* CmCdO2 [P4/mmm]: TM highest spin moment of any atom 6.592 μ_B
* AlP3, film, in (10-11) orientation,, approximately 10 Å thick, with Ga on the outermost Al sites: hybrid DFT (HSE06) (remark: doubtful: this k-mesh is coarse for a metal) electron affinity χ 4.38 eV
* ZnCdSi2As4 [I-4], Ag substitutional on Cd, on 1 of 5 sublattice sites: DFT (r2SCAN) unit-cell edge length a 5.753 angstrom, unit cell dimension c 10.92 angstrom, average distance from the dopant site to its 4 nearest neighbors 2.541 angstrom, relative variation of the volume per atom -0.481 %
* Ti2GaC MAX phase [P63/mmc]: r2SCAN-L electronic DOS in a window of about ±0.4 eV centered on the Fermi energy 0.387 states/eV per atom
* Pd2Te2SeS [P3m1], atomically thin sheet, thickness 1 layer: PET-OMAD-S (machine-learned potential) (remark: doubtful: it includes the strain energy of another functional's geometry) E_form -0.21 eV per atom
* GaLiK2As2 [Cmce], Pb substitutional on Ga, on 1 of 4 sublattice sites: DFT-PBEsol (remark: doubtful: the moment doesn't fit the electron count, so bands are partly filled on this k-mesh) total magnetization of the cell 0.567 μ_B, highest spin moment of any atom 0.056 μ_B
* Tl2ZrBr6 [R-3], Cd substituting for Tl, 1 in 8: optB86b-vdW (remark: doubtful: it includes the strain energy of another functional's geometry) energy of substitution 1.51 eV
* ZrHfS3Se [C2/m], atomically thin sheet, thickness of 2 layers: r2SCAN+D3(BJ) cleaving energy 0.35 J/m2
* MoAcGeO6 [P312]: DFT-PBEsol unit-cell edge length a 5.170 angstrom, unit cell dimension c 5.265 angstrom
* MoK2O3S [P-1]: DFT (r2SCAN) calculated largest energy gap near the Fermi level 3.247 eV, calculated E_LUMO − E_HOMO 3.247 eV
* Sc6AlN7 [R-3], P substituting for N (next to 6 Sc), 1 in 14: hybrid DFT (HSE06) calculated largest energy gap near the Fermi level 0.737 eV, calculated E_LUMO − E_HOMO 0.737 eV
* KTlCl4 [I41/a], (001) surface, 7.5 Å film: hybrid DFT (HSE06) calculated band-gap energy 4.21 eV